First-principles data

PET-OMAD-S (machine-learned potential) run on W2MoSi6 (space group C222, orthorhombic), (010) biaxial strain, ε = -3% finished: total energy per atom referenced to zero strain = 37.02 meV/atom, ⟨σ_∥⟩ (tension positive) = -15.63 GPa
MACE-MPA-0 (machine-learned potential) run on GaCu2InO4 (space group P2/m, monoclinic) (remark: without LO-TO splitting) finished: highest Γ-point phonon frequency = 626 cm⁻¹
DFT-PBEsol run on InGa2P3 (space group I-4m2, tetragonal) finished: elastic stiffness coefficient c33 = 120.3 GPa, elastic stiffness coefficient c44 = 55.55 GPa, Poisson's ratio (Voigt–Reuss–Hill average) = 0.263, theoretical Vickers hardness (H_v, empirical model) = 6.630 GPa, polycrystalline longitudinal elastic wave velocity v_l = 5.559 km s⁻¹, v_t (polycrystal) = 3.153 km s⁻¹
DFT-PBEsol run on chromium(IV) oxide (CrO2) (space group P42/mnm, tetragonal), in the unit cell of MoO2 finished: net spin moment = 0.7 μ_B/atom; vs lab value: unstrained CrO2 (P42/mnm): saturation moment per atom 0.677 μB